Calculated properties

At the PET-MAD-S 1.6 (machine-learned potential) level, a neutral gallium vacancy in GaAlNAs (P3m1) (36-site supercell, all Δμ = 0 relative to the elemental phases) shows an E_form of 1.8 eV.
At the revPBE+D3(BJ) level, a neutral selenium vacancy in a sheet of Al₂SeS (36-site supercell, all Δμ = 0 relative to the elemental phases) (remark: doubtful: it includes the strain energy of another functional's geometry) shows an E_form of 2.9 eV.
According to MACE-MPA-0 (machine-learned potential), a neutral Ge vacancy (next to 3 Ge and 1 Si) in Ge3Si11 (R3m) (42-atom cell, Ge-rich) has an E_form of 1.7 eV.
At the PW91 level, neutral interstitial hydrogen in SiC (Amm2) ((001) biaxial strain ε = +3% (indexed on the ordered structure), 32-atom cell, Si-rich limit) (remark: doubtful: it includes the strain energy of another functional's geometry) shows an E_form of 1.1 eV.
According to PBE, a neutral lithium vacancy (next to 4 Li and 4 Sn) in Li₅Sn₂ (R3̄m) (supercell of 28 atoms, under tin-rich conditions) (remark: doubtful) has an E_form of 0.2 eV.
According to MACE-MPA-0 (machine-learned potential), a neutral tin vacancy in Sn₃SiO₈ (R3̄) (24-site supercell, all Δμ = 0 relative to the elemental phases) has an E_form of 9.5 eV.
At the SevenNet-l3i5 (machine-learned potential) level, neutral interstitial hydrogen in TaWMoP₃ (P3m1) (24-site supercell, all Δμ = 0 relative to the elemental phases) shows an E_form of 0.8 eV.
According to PBE, a neutral lead vacancy in alpha-PbO (P4/nmm) (supercell of 32 atoms, under lead-rich conditions) (remark: doubtful: it includes the strain energy of another functional's geometry) has an E_form of 3.9 eV.
According to PET-OMat-S (machine-learned potential), a neutral silver vacancy (next to 12 Ag) in Ag₃In (P3̄m1) (supercell of 36 atoms, under silver-rich conditions) has an E_form of 0.8 eV.
According to MACE-MPA-0 (machine-learned potential), neutral antisite aluminum on the gallium sublattice in GaAl₃As₄ (Amm2) (64-site supercell, all Δμ = 0 relative to the elemental phases) has an E_form of -0.3 eV.
At the PBE level, a neutral Co-on-Si antisite in B20 CoSi (P213) (32-atom cell, Co-rich) shows an E_form of 0.8 eV.
At the LDA level, a neutral nitrogen vacancy (next to 2 Al) in In₂AlN₃ (Cmc2₁) (24-site supercell, all Δμ = 0 relative to the elemental phases) (remark: doubtful: it includes the strain energy of another functional's geometry) shows an E_form of 3.5 eV.